| Formula | Symmetry | observed | Theory | Result |
|---|---|---|---|---|
| AgPdO2 | P2/m | - | r2SCAN | electron mass (along b) 0.42 m_e; electron mass (at 12° from [101]) 0.59 m_e; electron mass (at 10° from [10−1]) 3.4 m_e |
| Ni2Ru2Ir | P21/m | - | r2SCAN | interband ε2 (0.5 eV) 174; interband ε2 (0.75 eV) 111; interband ε2 (1 eV) 85; interband ε2 (1.25 eV) 68; interband ε2 (1.5 eV) 58; interband ε2 (2 eV) 43 |
| Rb2PoCl4 | I4/mmm | - | r²SCAN+rVV10 | hole mass (in the ab plane) 3.6 m_e; hole mass (along c) 2.1 m_e |
| tetragonal NiPt₄CuGa₂ | No. 123 | - | r2SCAN | mean Bader basin volume (Ni) 10.1 Å³; mean Bader basin volume (Pt) 17.7 Å³; mean Bader basin volume (Cu) 10.1 Å³; mean Bader basin volume (Ga) 10.2 Å³ |
| rhombohedral Mg₂InTaO₆ | No. 146 | - | r2SCAN | elastic constant (C15) -5.4 GPa |
| triclinic K₂CaPu₃O₁₂ | No. 2 | - | r²SCAN+U | electrons per atom (filled shells, K 3p) 6.0; band centre from the valence band top (filled shells, K 3p) -11.66 eV; electrons per atom (filled shells, Pu 6d) 1.6; band centre from the valence band top (filled shells, Pu 6d) -3.46 eV; electrons per atom (filled shells, Pu 5f) 4.8; band centre from the valence band top (filled shells, Pu 5f) -1.89 eV |
| Ba3GeS5 | Pnma | band gap 3.0 eV (orthorhombic, single crystal) | r2SCAN | r2SCAN gap without the coupling 2.52 eV |
| monoclinic RbEuBeF₆ | No. 11 | - | r2SCAN | net moment 0.00 μB per atom |